Task: estimate the vdW-DF-cx result for a (100) slab of monoclinic Sc2Cr2CSi2 (C2/m, no. 12) (12.7 Å film).
Answer: mean density of states in a window of roughly ±0.2 eV centred on EF 0.590 states/eV per atom, spin polarisation near the Fermi level 12.80 % and largest local spin magnetic moment μ_spin 2.914 μ_B

Q: What does DFT (PBEsol) give for monoclinic Ti3NiAg2Al15 (Cm, no. 8)?
A: The mean density of states in a window of roughly ±0.4 eV centred on EF is 0.496 states/eV per atom and the E_mix (ref. TiNiAl5 and TiAgAl5, both R3m) is 10.54 meV per atom.

Q: What does DFT (r2SCAN) give for In2MnZr2S6 (C2/m) (remark: not the ground state)?
A: The largest local spin magnetic moment μ_spin is 4.436 μ_B.

Task: estimate the DFT (r2SCAN) result for the (101) surface of Y3Ge2 (P4/mbm) (5.5 Å film).
Answer: calculated electronic band gap 0.0 eV

Task: estimate the DFT (PBEsol) result for a (100) slab of tetragonal MoGeSi (P4/nmm, no. 129) (6.8 Å film).
Answer: mean density of states in a window of roughly ±0.2 eV centred on EF 0.446 states/eV per atom

Task: estimate the HSE06+D3(BJ) result for neutral lithium in an interstitial position in monoclinic Mo4S5SeTe2 (Pm, no. 6) (24-atom cell).
Answer: calculated largest energy gap near the Fermi level 0.900 eV and calculated E_LUMO − E_HOMO 0.000 eV

Q: What does hybrid DFT (HSE06) give for manganese incorporated on the platinum sublattice in tetragonal Pt2Si (I4/mmm, no. 139) (1 in 16)?
A: The ΔE_sub is 2.5 eV.

Q: What does BEEF-vdW give for antimony incorporated on the bismuth sublattice (9-fold site) in tetragonal Ba7Bi3O2 (I4/mmm, no. 139) (1 in 6)?
A: The mean density of states in a window of roughly ±0.4 eV centred on EF is 0.479 states/eV per atom.

Q: What does DFT (PBEsol) give for ZrCuSn (P63mc)?
A: The mean density of states in a window of roughly ±0.4 eV centred on EF is 0.408 states/eV per atom.

Task: estimate the r2SCAN+rVV10 result for MoP2 (Cmc21).
Answer: mean density of states in a window of roughly ±0.4 eV centred on EF 0.162 states/eV per atom

Task: estimate the DFT-LDA result for zinc incorporated on the lithium sublattice (site 3 of 3) in monoclinic Li3TaO4 (P2/c, no. 13) (1 in 12) (remark: doubtful: the moment doesn't fit the electron count, so bands are partly filled on this k-mesh).
Answer: total spin magnetic moment of the cell 0.608 μ_B and largest local spin magnetic moment μ_spin 0.118 μ_B

Task: estimate the DFT (r2SCAN) result for a neutral silicon vacancy defect in orthorhombic Co3NiSiGe (Pmn21, no. 31) (24-atom cell).
Answer: mean density of states in a window of roughly ±0.4 eV centred on EF 0.650 states/eV per atom, spin polarisation near the Fermi level -41.97 %, total spin magnetic moment of the cell 15.61 μ_B and largest local spin magnetic moment μ_spin 1.687 μ_B

Q: What does DFT (r2SCAN) give for orthorhombic Zr3SeS (Cmcm, no. 63)?
A: The ρ is 6.072 g/cc, the average nearest-neighbor distance ⟨dNN⟩ is 2.670 angstrom, the lattice parameter a is 5.077 angstrom, the lattice parameter b is 16.32 angstrom, the lattice constant c is 5.078 angstrom and the mean bond length at the Se site for 5-fold coordination is 2.748 angstrom.

Q: What does SCAN+rVV10 give for a (010) slab of monoclinic CsAsH2 (Cm, no. 8) (5.9 Å film) (remark: doubtful: it includes the strain energy of another functional's geometry)?
A: The surface energy is 0.2 J m-2.

Q: What does DFT (r2SCAN) give for rhombohedral Hf3S2SeTe3 (R3, no. 146) (remark: doubtful: the gap is so narrow that the bands may be crossed or inverted)?
A: The calculated electronic band gap is 0.1 eV.

Task: estimate the DFT (PBEsol) result for CoNiCu3 (I4mm).
Answer: formation enthalpy 0.0 eV/atom